We ran r2SCAN+U on Ti6V8O20(BO4)(PO4) (P1) and found that its ρ_calc is 3.92 g/cc and its decomposition energy ΔEd (compound minus competing phases) is 92 meV atom⁻¹. We ran SCAN on Ba3AlO (Imma) and found that its ρ_calc is 4.65 g/cc and its total DOS at the Fermi energy is 0.60 per eV per atom. We ran r2SCAN+rVV10 on GdSb11As12Te36 (Cm) and found that its ρ_calc is 6.12 g/cc, its decomposition energy ΔEd (compound minus competing phases) is 26 meV atom⁻¹ and its cohesive energy of the solid is 2.81 eV atom⁻¹. We ran DFT-r2SCAN on Pt2ZrAl (P63/mmc) and found that its ρ_calc is 12.31 g/cc, its cohesive energy of the solid is 6.39 eV atom⁻¹ and its total DOS at the Fermi energy is 0.571 per eV per atom. We ran DFT-r2SCAN on Al2W3N6 (P6_3/mcm) and found that its ρ_calc is 10.71 g/cc and its cohesive energy of the solid is 6.41 eV atom⁻¹. We ran DFT-r2SCAN on Sc4WC4Te (R-3m) and found that its ρ_calc is 6.36 g/cc, its decomposition energy ΔEd (compound minus competing phases) is 118 meV atom⁻¹, its cohesive energy of the solid is 6.31 eV atom⁻¹ and its total DOS at the Fermi energy is 0.34 per eV per atom. When Y7Cu16Sc8AsTe32 (Cm) is calculated with HSEsol, the ρ_calc is 6.05 g/cc and the decomposition energy ΔEd (compound minus competing phases) is 35 meV atom⁻¹. We ran DFT-PBEsol on YZr8Al2Pb4N4 (Pm) and found that its ρ_calc is 7.97 g/cc, its decomposition energy ΔEd (compound minus competing phases) is 87 meV atom⁻¹ and its total DOS at the Fermi energy is 0.37 per eV per atom. When Ni2Co2Se5 (P6_3/mmc) is calculated with r2SCAN+rVV10, the ρ_calc is 7.18 g/cc, the decomposition energy ΔEd (compound minus competing phases) is 83 meV atom⁻¹, the cohesive energy of the solid is 3.99 eV atom⁻¹ and the total DOS at the Fermi energy is 0.26 per eV per atom. We ran DFT-r2SCAN on CsLa8AlTi3Ta8O40 (P-1) and found that its ρ_calc is 5.95 g/cc, its decomposition energy ΔEd (compound minus competing phases) is 105 meV atom⁻¹ and its cohesive energy of the solid is 7.07 eV atom⁻¹. We ran DFT-r2SCAN on K2Ag2PdTe3 (P-4m2) and found that its ρ_calc is 5.68 g/cc, its decomposition energy ΔEd (compound minus competing phases) is 130 meV atom⁻¹, its cohesive energy of the solid is 2.84 eV atom⁻¹ and its total DOS at the Fermi energy is 0.50 per eV per atom. We ran DFT-r2SCAN on Ba2HgTe2 (P4/nmm) and found that its ρ_calc is 5.98 g/cc, its decomposition energy ΔEd (compound minus competing phases) is 65 meV atom⁻¹ and its cohesive energy of the solid is 3.44 eV atom⁻¹. When BaCaN (F-43m) is calculated with r2SCAN+rVV10, the ρ_calc is 3.80 g/cc, the decomposition energy ΔEd (compound minus competing phases) is 77 meV atom⁻¹, the cohesive energy of the solid is 3.79 eV atom⁻¹ and the total DOS at the Fermi energy is 0.52 per eV per atom. When Tm12SbTe20 (P2/m) is calculated with r2SCAN+rVV10, the ρ_calc is 7.08 g/cc, the decomposition energy ΔEd (compound minus competing phases) is 38 meV atom⁻¹ and the total DOS at the Fermi energy is 0.22 per eV per atom. We ran DFT-r2SCAN on Mg3B2O2 (R-3m) and found that its ρ_calc is 3.16 g/cc, its decomposition energy ΔEd (compound minus competing phases) is 61 meV atom⁻¹, its cohesive energy of the solid is 5.03 eV atom⁻¹ and its total DOS at the Fermi energy is 0.08 per eV per atom. We ran DFT-r2SCAN on Hf2TiO3N2 (Cmc2_1) and found that its ρ_calc is 7.65 g/cc, its decomposition energy ΔEd (compound minus competing phases) is 85 meV atom⁻¹ and its cohesive energy of the solid is 7.27 eV atom⁻¹.